Crystal	System	Functional	Remark	Result
Si–O bond-breaking reaction of the SiO2 model cluster SiF3-OSiH3 with HO2⁻ (O–O bond retained) in water	3 further explicit waters, etchant at 1 mol/L, associative path	ωB97M-V/SMD//B3LYP-D4	this method missed its lab check	electronic energy of the reactant complex relative to the separated reactants -23.6 kJ/mol; electronic energy of the first intermediate relative to the separated reactants (adduct) -125.7 kJ/mol; electronic energy of the second transition state relative to the separated reactants (Si-O forms) -105.4 kJ/mol; electronic energy of the second intermediate relative to the separated reactants (adduct) -121.9 kJ/mol; electronic energy of the third transition state relative to the separated reactants (3 H transfers) -84.4 kJ/mol; electronic energy of the third intermediate relative to the separated reactants (adduct) -123.2 kJ/mol
the aqueous cleavage of the Si-N bond of Si(NH2)2-NH in the ring Si(NH2)2NH(SiH2NH) (a cluster model of silicon nitride) by water	3 further explicit waters, in pure water, associative path	ωB97M-V/SMD//B3LYP-D4	this method missed its lab check	electronic energy of the reactant complex relative to the separated reactants -34.2 kJ/mol; electronic energy of the first transition state relative to the separated reactants (Si-O forms and H transfer) 25.8 kJ/mol; electronic energy of the first intermediate relative to the separated reactants (adduct) -82.4 kJ/mol; electronic energy of the second transition state relative to the separated reactants (H transfer) -62.5 kJ/mol; electronic energy of the second intermediate relative to the separated reactants (adduct) -74.5 kJ/mol; electronic energy of the third transition state relative to the separated reactants (Si-N breaks and H transfer) -71.5 kJ/mol
aqueous cleavage of the Sn-O bond of Sn(OH)3-OIn(OH)2(H2O) (a cluster model of an oxide of In, Ga, Zn or Sn, such as IGZO or ITO) by HCl	3 further explicit waters, etchant at 1 mol/L, its parts already together, a path on which the metal first binds the new group	ωB97M-V/SMD//B3LYP-D4	this method missed its lab check; includes the metal's uptake of water; the metal may hold too few waters; forms with a further bridge, which can be much lower, were left out	electronic energy of the reactant complex relative to the separated reactants -203.4 kJ/mol; electronic energy of the first transition state relative to the separated reactants (Sn-Cl forms) -188.2 kJ/mol; electronic energy of the intermediate relative to the separated reactants (with the bond whole and a new group other than water on the metal) -215.9 kJ/mol; electronic energy of the second transition state relative to the separated reactants (Sn-O breaks) -157.4 kJ/mol; electronic energy of the product complex relative to the separated reactants -169.3 kJ/mol
the aqueous cleavage of the Si-N bond of Si(NHSiH3)(OH)2-NHSiH3 (a cluster model of silicon nitride) by HF2⁻	3 further explicit waters, etchant at 1 mol/L, associative path	ωB97M-V/SMD//B3LYP-D4	this method missed its lab check	electronic energy of the reactant complex relative to the separated reactants -55.2 kJ/mol; electronic energy of the first transition state relative to the separated reactants (Si-F forms) -24.3 kJ/mol; electronic energy of the intermediate relative to the separated reactants (adduct) -83.6 kJ/mol; electronic energy of the second transition state relative to the separated reactants (Si-N breaks) -70.9 kJ/mol; electronic energy of the product complex relative to the separated reactants -81.9 kJ/mol
the aqueous cleavage of the Al-Sb bond of Al(OH)2(H2O)-SbH2 (a cluster model of AlSb) by water	3 further explicit waters, in pure water, hydrolysis	ωB97M-V/SMD//B3LYP-D4	this method missed its lab check; includes the metal's uptake of water; the metal may hold too few waters	electronic energy of the reactant complex relative to the separated reactants -63.7 kJ/mol; electronic energy of the first transition state relative to the separated reactants (Al-Sb breaks) -48.8 kJ/mol; electronic energy of the intermediate relative to the separated reactants (with the bond broken and no new group other than water on the metal) -53.3 kJ/mol; electronic energy of the second transition state relative to the separated reactants (H transfer) -35.6 kJ/mol; electronic energy of the product complex relative to the separated reactants -119.0 kJ/mol
splitting of the Ti–N bond of Ti(OH)3-NH2 (a molecular model of the oxidised surface of titanium nitride) on reaction with H3PO4 in water	3 further explicit waters, etchant at 1 mol/L, a path on which the metal first binds the new group	ωB97M-V/SMD//B3LYP-D4	this method missed its lab check; includes the metal's uptake of water; the metal may hold too few waters	electronic energy of the reactant complex relative to the separated reactants -94.8 kJ/mol; electronic energy of the first transition state relative to the separated reactants (Ti-O forms) -90.1 kJ/mol; electronic energy of the first intermediate relative to the separated reactants (with the bond whole and a new group other than water on the metal) -121.4 kJ/mol; electronic energy of the second transition state relative to the separated reactants (Ti-O forms) -93.7 kJ/mol; electronic energy of the second intermediate relative to the separated reactants (with the bond whole and a new group other than water on the metal) -126.2 kJ/mol; electronic energy of the third transition state relative to the separated reactants (Ti-N breaks and H transfer) -69.3 kJ/mol
aqueous cleavage of the Zn-O bond of Zn(OH)(H2O)2-OZn(OH)(H2O)2 (a cluster model of an oxide of In, Ga, Zn or Sn, such as IGZO or ITO) by Cl⁻	3 further explicit waters, etchant at 1 mol/L, a path on which the metal first binds the new group	ωB97M-V/SMD//B3LYP-D4	this method missed its lab check; includes the metal's uptake of water; the metal may hold too few waters; forms with a further bridge, which can be much lower, were left out	electronic energy of the reactant complex relative to the separated reactants -73.9 kJ/mol; electronic energy of the first transition state relative to the separated reactants (Zn-Cl forms) -65.5 kJ/mol; electronic energy of the intermediate relative to the separated reactants (with the bond whole and a new group other than water on the metal) -94.8 kJ/mol; electronic energy of the second transition state relative to the separated reactants (Zn-O breaks and H transfer) -57.0 kJ/mol; electronic energy of the product complex relative to the separated reactants -86.4 kJ/mol
breaking of the Si–N bond by aqueous HF in a Si(OSiH3)2(NH2)-NHSiH3 cluster representing silicon oxynitride	3 further explicit waters, etchant at 1 mol/L, associative path	ωB97M-V/SMD//B3LYP-D4	this method missed its lab check	electronic energy of the reactant complex relative to the separated reactants -46.3 kJ/mol; electronic energy of the first transition state relative to the separated reactants (Si-F forms) -46.9 kJ/mol; electronic energy of the first intermediate relative to the separated reactants (adduct) -110.7 kJ/mol; electronic energy of the second transition state relative to the separated reactants (Si-O forms) -66.8 kJ/mol; electronic energy of the second intermediate relative to the separated reactants (adduct) -78.5 kJ/mol; electronic energy of the third transition state relative to the separated reactants (2 H transfers) -42.5 kJ/mol
aqueous-phase Si–Cl cleavage through NH3 attack on a Si(SiH3)3–Cl cluster representing silicon after halogen etching	3 further explicit waters, etchant at 1 mol/L, associative path	ωB97M-V/SMD//B3LYP-D4	this method missed its lab check	electronic energy of the reactant complex relative to the separated reactants -32.8 kJ/mol; electronic energy of the first transition state relative to the separated reactants (Si-N forms) -19.6 kJ/mol; electronic energy of the intermediate relative to the separated reactants (adduct) -70.9 kJ/mol
the aqueous cleavage of the Ti-N bond of TiF3-NH2 (a cluster model of the oxidised surface of a nitride of Ti) by HF with H3O⁺	3 further explicit waters, etchant at 1 mol/L, its parts already together, a path on which the metal first binds the new group	ωB97M-V/SMD//B3LYP-D4	this method missed its lab check; includes the metal's uptake of water; the metal may hold too few waters	electronic energy of the reactant complex relative to the separated reactants -176.2 kJ/mol; electronic energy of the first transition state relative to the separated reactants (Ti-F forms and H transfer) -127.1 kJ/mol; electronic energy of the intermediate relative to the separated reactants (with the bond whole and a new group other than water on the metal) -206.9 kJ/mol; electronic energy of the second transition state relative to the separated reactants (Ti-N breaks and H transfer) -147.6 kJ/mol; electronic energy of the product complex relative to the separated reactants -254.1 kJ/mol
the aqueous cleavage of the Ge-H bond of GeH2(SiH3)-H (a cluster model of SiGe) by HF	3 further explicit waters, etchant at 1 mol/L, direct path with no adduct	ωB97M-V/SMD//B3LYP-D4	this method missed its lab check	electronic energy of the reactant complex relative to the separated reactants -16.4 kJ/mol; electronic energy of the transition state relative to the separated reactants (Ge-F forms, Ge-H breaks and 4 H transfers) 101.6 kJ/mol; electronic energy of the product complex relative to the separated reactants -7.0 kJ/mol
aqueous cleavage of the Hf-O bond of Hf(OH)3-OZr(OH)3 (a cluster model of doped or mixed HfO2) by HF2⁻	3 further explicit waters, etchant at 1 mol/L, a path on which the metal first binds the new group	ωB97M-V/SMD//B3LYP-D4	this method missed its lab check; includes the metal's uptake of water; the metal may hold too few waters; forms with a further bridge, which can be much lower, were left out	electronic energy of the reactant complex relative to the separated reactants -151.9 kJ/mol; electronic energy of the first transition state relative to the separated reactants (Hf-F forms) -141.0 kJ/mol; electronic energy of the first intermediate relative to the separated reactants (with the bond whole and a new group other than water on the metal) -201.0 kJ/mol; electronic energy of the second transition state relative to the separated reactants (Hf-F forms and H transfer) -141.7 kJ/mol; electronic energy of the second intermediate relative to the separated reactants (with the bond whole and a new group other than water on the metal) -234.4 kJ/mol; electronic energy of the third transition state relative to the separated reactants (2 H transfers) -171.5 kJ/mol
HF-induced rupture of the Si–Si bond in the model silicon cluster SiH(SiH3)2-SiH3 in water with HCl present	3 further explicit waters, etchant at 1 mol/L, its parts already together, direct path with no adduct	ωB97M-V/SMD//B3LYP-D4	this method missed its lab check	electronic energy of the reactant complex relative to the separated reactants -23.0 kJ/mol; electronic energy of the transition state relative to the separated reactants (Si-F forms, Si-Si breaks and 2 H transfers) 80.5 kJ/mol; electronic energy of the product complex relative to the separated reactants -110.6 kJ/mol
acidic Si–C hydrolysis (cluster: Si(OH)3-CH3, model for: low-k SiCOH, etchant: aq. H3O⁺)	3 further explicit waters, etchant at 1 mol/L, dissociative path	ωB97M-V/SMD//B3LYP-D4	this method missed its lab check; probably too high, as the hydronium must stay beside the bond	electronic energy of the reactant complex relative to the separated reactants -39.4 kJ/mol; electronic energy of the first transition state relative to the separated reactants (Si-C breaks and H transfer) 116.4 kJ/mol; electronic energy of the intermediate relative to the separated reactants (with the bond broken and nothing in its place) 90.8 kJ/mol; electronic energy of the product complex relative to the separated reactants -109.1 kJ/mol
the aqueous cleavage of the Si-C bond of Si(OH)3-CH2NH2 (a cluster model of a low-k film, as made or after a plasma) by HF2⁻	3 further explicit waters, etchant at 1 mol/L, associative path	ωB97M-V/SMD//B3LYP-D4	this method missed its lab check	electronic energy of the reactant complex relative to the separated reactants -99.8 kJ/mol; electronic energy of the first transition state relative to the separated reactants (Si-F forms) -77.2 kJ/mol; electronic energy of the intermediate relative to the separated reactants (adduct) -99.3 kJ/mol; electronic energy of the second transition state relative to the separated reactants (Si-C breaks and H transfer) 9.3 kJ/mol; electronic energy of the product complex relative to the separated reactants -193.8 kJ/mol
aqueous-phase hydrolysis of the Ge-Si linkage by water in the Ge(GeH3)2(OH)-SiH3 cluster representing SiGe	3 further explicit waters, in pure water, direct path with no adduct	ωB97M-V/SMD//B3LYP-D4	this method missed its lab check	electronic energy of the reactant complex relative to the separated reactants -35.2 kJ/mol; electronic energy of the transition state relative to the separated reactants (Ge-O forms, Ge-Si breaks and H transfer) 122.3 kJ/mol; electronic energy of the product complex relative to the separated reactants -40.3 kJ/mol
aqueous cleavage of the Hf-O bond of Hf(OH)3-OTi(OH)3 (a cluster model of doped or mixed HfO2) by H3PO4	3 further explicit waters, etchant at 1 mol/L, a path on which the metal first binds the new group	ωB97M-V/SMD//B3LYP-D4	this method missed its lab check; includes the metal's uptake of water; the metal may hold too few waters; forms with a further bridge, which can be much lower, were left out	electronic energy of the reactant complex relative to the separated reactants -169.1 kJ/mol; electronic energy of the first transition state relative to the separated reactants (Hf-O forms) -123.0 kJ/mol; electronic energy of the first intermediate relative to the separated reactants (with the bond whole and a new group other than water on the metal) -191.8 kJ/mol; electronic energy of the second transition state relative to the separated reactants (2 H transfers) -135.5 kJ/mol; electronic energy of the second intermediate relative to the separated reactants (with the bond whole and a new group other than water on the metal) -172.7 kJ/mol; electronic energy of the third transition state relative to the separated reactants (Hf-O breaks) -110.2 kJ/mol
Si-Si bond cleavage in Si(OH)3-SiH3 (a cluster model of silicon) by HF2⁻ in aqueous solution	4 further explicit waters, etchant at 1 mol/L, associative path	ωB97M-V/SMD//B3LYP-D4	this method missed its lab check	electronic energy of the reactant complex relative to the separated reactants -57.1 kJ/mol; electronic energy of the first transition state relative to the separated reactants (Si-F forms) -26.2 kJ/mol; electronic energy of the intermediate relative to the separated reactants (adduct) -35.5 kJ/mol; electronic energy of the second transition state relative to the separated reactants (Si-Si breaks and 3 H transfers) -2.5 kJ/mol; electronic energy of the product complex relative to the separated reactants -170.5 kJ/mol
aqueous cleavage of the Ge-N bond of Ge(OH)3-NHGeH3 (a cluster model of germanium oxynitride) by F⁻	3 further explicit waters, etchant at 1 mol/L, associative path	ωB97M-V/SMD//B3LYP-D4	this method missed its lab check	electronic energy of the reactant complex relative to the separated reactants -61.3 kJ/mol; electronic energy of the first transition state relative to the separated reactants (Ge-F forms) -51.9 kJ/mol; electronic energy of the first intermediate relative to the separated reactants (adduct) -71.6 kJ/mol; electronic energy of the second transition state relative to the separated reactants (H transfer) -29.9 kJ/mol; electronic energy of the second intermediate relative to the separated reactants (adduct) -43.9 kJ/mol; electronic energy of the third transition state relative to the separated reactants (H transfer) -33.7 kJ/mol
aqueous cleavage of the Si-Si bond of SiH(OH)-SiH2 in the ring SiH(OH)(SiH2)3 (a cluster model of amorphous silicon) by HF	3 further explicit waters, etchant at 1 mol/L, associative path	ωB97M-V/SMD//B3LYP-D4	this method missed its lab check	electronic energy of the reactant complex relative to the separated reactants -29.5 kJ/mol; electronic energy of the first transition state relative to the separated reactants (Si-F forms and H transfer) 1.8 kJ/mol; electronic energy of the first intermediate relative to the separated reactants (adduct) -19.4 kJ/mol; electronic energy of the second transition state relative to the separated reactants (Si-Si breaks) -10.8 kJ/mol; electronic energy of the second intermediate relative to the separated reactants (with the bond broken and a new group on the center) -38.8 kJ/mol; electronic energy of the third transition state relative to the separated reactants (H transfer) -31.8 kJ/mol
reaction in water in which HF, acting with acetic acid, cleaves the Si–O bond of a Si(OH)2F-OSiH3 cluster used to model SiO2	3 further explicit waters, etchant at 1 mol/L, its parts already together, associative path	ωB97M-V/SMD//B3LYP-D4	this method missed its lab check	electronic energy of the reactant complex relative to the separated reactants -45.7 kJ/mol; electronic energy of the first transition state relative to the separated reactants (Si-F forms) -29.5 kJ/mol; electronic energy of the first intermediate relative to the separated reactants (adduct) -59.5 kJ/mol; electronic energy of the second transition state relative to the separated reactants (H transfer) -38.1 kJ/mol; electronic energy of the second intermediate relative to the separated reactants (adduct) -43.9 kJ/mol; electronic energy of the third transition state relative to the separated reactants (Si-O breaks) -32.8 kJ/mol
rupture of the silicon–oxygen bond of the low-k organosilicate model compound Si(CH3)3-OSiH3 by the combined action of H3PO4 and H3O⁺ in an aqueous medium	3 further explicit waters, etchant at 1 mol/L, its parts already together, direct path with no adduct	ωB97M-V/SMD//B3LYP-D4	this method missed its lab check	electronic energy of the reactant complex relative to the separated reactants -30.5 kJ/mol; electronic energy of the transition state relative to the separated reactants (Si-O forms, Si-O breaks and 2 H transfers) 27.2 kJ/mol; electronic energy of the product complex relative to the separated reactants -40.5 kJ/mol
hydrolytic Si–N scission mediated by aqueous H2SO4 in a SiF3-N(SiH3)2 cluster representing silicon nitride	3 further explicit waters, etchant at 1 mol/L, its parts already together, associative path	ωB97M-V/SMD//B3LYP-D4	this method missed its lab check	electronic energy of the reactant complex relative to the separated reactants -29.7 kJ/mol; electronic energy of the first transition state relative to the separated reactants (Si-O forms and H transfer) -24.4 kJ/mol; electronic energy of the first intermediate relative to the separated reactants (adduct) -35.5 kJ/mol; electronic energy of the second transition state relative to the separated reactants (H transfer) -13.9 kJ/mol; electronic energy of the second intermediate relative to the separated reactants (adduct) -46.4 kJ/mol; electronic energy of the third transition state relative to the separated reactants (Si-O forms) -24.9 kJ/mol